| crystal | space group | case | method | result |
|---|---|---|---|---|
| P2TeO7 | P-1 | at 600 K | r2SCAN+rVV10 | κ_L along a in a single 100 nm grain 1.4 W/(m·K); intragrain lattice thermal conductivity along b for a grain size of 100 nm 1.6 W/(m·K); lattice contribution to the thermal conductivity along c within one grain of size 100 nm 1.2 W/(m·K) |
| orthorhombic CoUO4 | Imma | - | r2SCAN+U | calculated E_gap 1.7 eV |
| rhombohedral Gd6MoO12 | R-3 | at 300 K | r2SCAN | κ_L along a in a single 100 nm grain 2.2 W/(m·K); intragrain lattice thermal conductivity along b for a grain size of 100 nm 2.2 W/(m·K); lattice contribution to the thermal conductivity along c within one grain of size 100 nm 2.5 W/(m·K) |
| monoclinic C12H8Cl2MnN4 | P2_1/c | - | r2SCAN+rVV10 and HSE06 | highest longitudinal-optic (LO) polar mode frequency 3218 cm^-1 |